We ran r2SCAN meta-GGA on tetragonal LaCu4As3 (P4/mmm, No. 123) and found that its centroid of the occupied As 4s PDOS (E_F = 0) is -11.55 eV, its As 4p orbital occupancy per atom is 4.0 and its centroid of the occupied As 4p PDOS (E_F = 0) is -3.71 eV.
When Cu2SnS3 (Cc) is calculated with r2SCAN meta-GGA, the centroid of the occupied S 3p PDOS (E_F = 0) is -4.53 eV.
We ran r²SCAN+rVV10 on monoclinic La4BiSeS2 (P2/m, No. 10) and found that its centroid of the occupied Bi 6p PDOS (E_F = 0) is -2.24 eV, its Se 4p orbital occupancy per atom is 4.5, its centroid of the occupied Se 4p PDOS (E_F = 0) is -4.05 eV, its S 3p orbital occupancy per atom is 4.5 and its centroid of the occupied S 3p PDOS (E_F = 0) is -4.65 eV.
We ran r²SCAN+rVV10 on monoclinic Ba3La4Te8 (C2/m, No. 12) and found that its centroid of the occupied Te 5s PDOS (E_F = 0) is -11.53 eV, its Te 5p orbital occupancy per atom is 4.8 and its centroid of the occupied Te 5p PDOS (E_F = 0) is -3.23 eV.
We ran r2SCAN meta-GGA on Ti2Ta4C3As3 (C2/c) and found that its centroid of the occupied As 4s PDOS (E_F = 0) is -12.01 eV, its As 4p orbital occupancy per atom is 3.7 and its centroid of the occupied As 4p PDOS (E_F = 0) is -4.08 eV.
We ran r²SCAN+rVV10 on rhombohedral K3U3GeS8 (R-3m, No. 166) and found that its centroid of the occupied Ge 4s PDOS (E_F = 0) is -6.73 eV, its Ge 4p orbital occupancy per atom is 1.7, its S 3p orbital occupancy per atom is 4.6 and its centroid of the occupied S 3p PDOS (E_F = 0) is -3.38 eV.
We ran r2SCAN meta-GGA on trigonal Hf3ZrC2Se2 (P3m1, No. 156) and found that its centroid of the occupied Se 4p PDOS (E_F = 0) is -5.04 eV.
We ran r2SCAN meta-GGA on orthorhombic Cu2GeSeS2 (Imm2, No. 44) and found that its centroid of the occupied Se 4p PDOS (E_F = 0) is -4.52 eV, its S 3p orbital occupancy per atom is 4.8 and its centroid of the occupied S 3p PDOS (E_F = 0) is -4.63 eV.